DFT results

Y$_{2}$NiZnSi$_{2}$ (space group Pmm2, No. 25), at 10 GPa
functional: PET-OMat-S (machine-learned potential)
frequency of the lowest Γ-point optical mode (negative values denote imaginary frequencies): 133.2 cm⁻¹

Ba$_{2}$CdH$_{6}$ (space group P$\bar{3}$m1, No. 164), on the lattice of Ba2MgH6
functional: DFT-PBEsol
remark: doubtful
static dielectric constant: 17.4

Ca$_{2}$Pd$_{2}$CoNiP$_{4}$ (space group C222, No. 21)
functional: DFT-PBEsol
enthalpy of formation: -0.87 eV atom⁻¹

Ag$_{2}$HgBr$_{2}$I$_{2}$ (space group P1, No. 1)
functional: DFT-HSE06
frequency of the lowest Γ-point optical mode (negative values denote imaginary frequencies): 26.41 cm⁻¹

HgZn$_{3}$Te$_{3}$S (space group Cm, No. 8)
functional: DFT-PBEsol
bulk modulus B$_{0}$: 51 GPa

BeMg4S3Te2 (space group R3m)
functional: SevenNet-l3i5 (machine-learned potential)
enthalpy of formation: -0.96 eV atom⁻¹

Ca$_{6}$SnPbNF (space group F$\bar{4}$3m, No. 216)
functional: DFT-PBEsol
frequency of the lowest Γ-point optical mode (negative values denote imaginary frequencies): 54.25 cm⁻¹

SrMgCu$_{2}$Ge$_{2}$ (space group P$\bar{3}$m1, No. 164)
functional: PET-OMAD-S (machine-learned potential)
enthalpy of formation: -0.38 eV atom⁻¹

CdZn$_{3}$O$_{4}$ (space group P$\bar{4}$m2, No. 115), +0.5% uniaxial strain along [001]
functional: DFT-r2SCAN
E$_{strained}$ − E$_{unstrained}$: 0.049 meV/atom
longitudinal stress in uniaxial tension (+) or compression (−): 0.248 GPa

Ba$_{2}$AuBi (space group Fm$\bar{3}$m, No. 225)
functional: HISS+SOC
computed direct gap E$_{g}$,dir: 0.938 eV

Cs$_{2}$KAt$_{3}$ (space group P$\bar{3}$m1, No. 164)
functional: WC
computed energy gap: 3.03 eV

RuCu2 (space group P-3m1)
functional: DFT-HSE06
frequency of the lowest Γ-point optical mode (negative values denote imaginary frequencies): 100.3 cm⁻¹

MgIrAgAl (space group F$\bar{4}$3m, No. 216)
functional: MS1
enthalpy of formation: -0.44 eV atom⁻¹

Zn$_{2}$SnPbSb$_{4}$ (space group I$\bar{4}$, No. 82)
functional: DFT-HSE06
atomic volume: 32.4 A^3/atom

TaPdSi (space group P$\bar{6}$2m, No. 189)
functional: DFT-PBEsol
remark: doubtful
bulk resistivity at room temperature: 197.6 μΩ·cm

MgBeSi$_{2}$As$_{4}$ (space group I$\bar{4}$, No. 82)
functional: DFT-PBEsol
computed direct gap E$_{g}$,dir: 1.045 eV

TiTa$_{3}$V$_{2}$N$_{6}$ (space group R32, No. 155), on the lattice of TiTa3Nb2N6
functional: BEEF-vdW
density of states within about 0.4 eV of the Fermi energy: 0.407 states/eV per atom

HfTiW$_{6}$ (space group Cmmm, No. 65)
functional: DFT-PBEsol
frequency of the lowest Γ-point optical mode (negative values denote imaginary frequencies): 129.0 cm⁻¹
electron-phonon coupling constant λ: 0.396
electronic MFP λ$_{e}$ (T = 300 K): 9.089 nm

Hf$_{4}$N (space group Pm$\bar{3}$m, No. 221)
functional: r2SCAN+SOC
density of states within about 0.2 eV of the Fermi energy: 0.850 states/eV per atom

Heusler ZrRu$_{2}$Sn, +1% biaxial strain in the (001) plane
functional: MS2
remark: doubtful: the gap is so narrow that the bands may be crossed or inverted
computed direct gap E$_{g}$,dir: 0.196 eV

ZrNb$_{2}$WS$_{8}$ (space group P3m1, No. 156)
functional: rVV10
remark: doubtful: two programs disagree under rVV10
density of states within about 0.4 eV of the Fermi energy: 0.467 states/eV per atom

VSnS$_{2}$Se$_{2}$ (space group P$\bar{3}$m1, No. 164), -1% biaxial strain in the (0001) plane
functional: rVV10
lattice parameter a: 3.583 Å
unit-cell edge length c: 11.98 Å
ρ: 4.883 g cm⁻³
average nearest-neighbor distance: 2.569 Å
min. S–1NN distance: 2.582 Å
longest S–neighbour distance in the first coordination sphere: 2.582 Å

W$_{2}$Al$_{2}$S$_{7}$O (space group Imm2, No. 44)
functional: DFT-HSE06
remark: doubtful
computed energy gap: 0.26 eV

CsRbAuF6 (space group Cm), +2% biaxial strain in the (010) plane
functional: DFT-r2SCAN
E$_{strained}$ − E$_{unstrained}$: 1.824 meV/atom
average of the two in-plane principal stresses (tension taken as positive): 0.757 GPa

ZrPtSSe3 (space group P3m1)
functional: HSE06+D3(BJ)
computed energy gap: 0.16 eV

MoIrGeSi (space group P4mm, No. 99)
functional: DFT-r2SCAN
basal-plane ρλ: 7.862 10⁻¹⁶ Ω m²
ρλ along the c-axis: 9.166 10⁻¹⁶ Ω m²

Pb$_{5}$S$_{2}$Se$_{3}$ (space group I4/mmm, No. 139), +3% biaxial strain in the (001) plane, other dimensions held
functional: DSH+SOC
computed direct gap E$_{g}$,dir: 0.378 eV

RbCsIn$_{2}$Se$_{4}$ (space group P$\bar{6}$m2, No. 187), on the lattice of RbCsSc2Se4
functional: DFT-PBEsol
remark: without LO-TO splitting
top zone-centre optical mode: 217 cm⁻¹

K5H4Cl (space group Immm), on the lattice of Rb5H4Cl
functional: DD-PBE0
computed direct gap E$_{g}$,dir: 6.385 eV

Ca$_{2}$SSe (space group R$\bar{3}$m, No. 166), -1.5% biaxial strain in the (0001) plane
functional: PET-OMAD-S (machine-learned potential)
average lattice thermal conductivity at 300 K: 10.48 W/m·K
lattice thermal conductivity κ$_{⊥}$ (normal to c) at 300 K: 10.18 W/m·K
c-axis phonon thermal conductivity κ$_{ph}$ at T = 300 K: 11.10 W/m·K
isotopically pure lattice thermal conductivity κ$_{pure}$ at 300 K, averaged over x, y and z: 11.07 W/m·K

Sc3O (space group P63/mcm)
functional: DFT-HSE06
remark: doubtful: it includes the strain energy of another functional's geometry
enthalpy of formation: -1.53 eV atom⁻¹

Sn$_{2}$TiS$_{3}$Se$_{3}$ (space group P3m1, No. 156), at 2 GPa
functional: N12-SX
computed energy gap: 0.92 eV